{"formula": "tetragonal ZrBeP2", "sg": "I-42d, #122", "xc": "r2SCAN", "shear modulus of elasticity [GPa]": 12, "Young's modulus [GPa]": 35}
{"formula": "cubic KMgBO3", "sg": "P2_13, #198", "xc": "r2SCAN+rVV10", "shear modulus of elasticity [GPa]": 27, "Young's modulus [GPa]": 70}
{"formula": "Sc2PdSi3", "sg": "Pmmn", "xc": "r2SCAN", "shear modulus of elasticity [GPa]": 62, "Young's modulus [GPa]": 160}
{"formula": "triclinic MgMoO4 (magnesium molybdate)", "sg": "P-1, #2", "xc": "r2SCAN", "shear modulus of elasticity [GPa]": 12, "Young's modulus [GPa]": 29}
{"formula": "Cs2RbCa2VMo2O12", "sg": "C2/c", "xc": "r2SCAN", "shear modulus of elasticity [GPa]": 22, "Young's modulus [GPa]": 56}
{"formula": "monoclinic Cs2Co2PtTe6", "sg": "P2_1/c, #14", "xc": "PBEsol", "shear modulus of elasticity [GPa]": 14, "Young's modulus [GPa]": 37}
{"formula": "Nb2N", "sg": "Pbcn", "xc": "r2SCAN", "shear modulus of elasticity [GPa]": 141, "Young's modulus [GPa]": 360}
{"formula": "InGaO3", "sg": "R3c", "xc": "r2SCAN", "shear modulus of elasticity [GPa]": 81, "Young's modulus [GPa]": 213}
{"formula": "Pb15Ti16SnO48", "sg": "P4mm", "xc": "r2SCAN", "shear modulus of elasticity [GPa]": 44, "Young's modulus [GPa]": 110}
{"formula": "triclinic MnGaV2O8", "sg": "P-1, #2", "xc": "r2SCAN+U", "shear modulus of elasticity [GPa]": 57, "Young's modulus [GPa]": 150}
{"formula": "tetragonal Ge3P4", "sg": "I-42m, #121", "xc": "r2SCAN", "shear modulus of elasticity [GPa]": 45, "Young's modulus [GPa]": 108}
{"formula": "rhombohedral Ca3BeAl6O13", "sg": "R3m, #160", "xc": "r2SCAN", "shear modulus of elasticity [GPa]": 35, "Young's modulus [GPa]": 95}
{"formula": "tetragonal Cu4Be10AuGa5S20", "sg": "I-4, #82", "xc": "r2SCAN", "shear modulus of elasticity [GPa]": 50, "Young's modulus [GPa]": 128}
{"formula": "hexagonal YMgGe", "sg": "P-62m, #189", "xc": "r2SCAN", "shear modulus of elasticity [GPa]": 50, "Young's modulus [GPa]": 121}
{"formula": "Cr4Ti5GeO18", "sg": "P1", "xc": "r2SCAN+U", "shear modulus of elasticity [GPa]": 103, "Young's modulus [GPa]": 265}
{"formula": "monoclinic RbTl3Cu4O4", "sg": "Cm, #8", "xc": "r2SCAN+U", "shear modulus of elasticity [GPa]": 11, "Young's modulus [GPa]": 29}